DFT results

We ran LDA on AuSnBi (R-3m) (remark: doubtful: it includes the strain energy of another functional's geometry) and found that its structural energy difference relative to the I4mm form is 41.24 meV/atom.